According to DFT-r2SCAN, Tb2Cr2C3 (C2/m) has a net magnetic moment excluding 4f moments of 0.00 μB per formula unit. According to DFT-r2SCAN, BaNd2FeS5 (I4/mcm, no. 140) has a net magnetic moment excluding 4f moments of 0.00 μB per formula unit.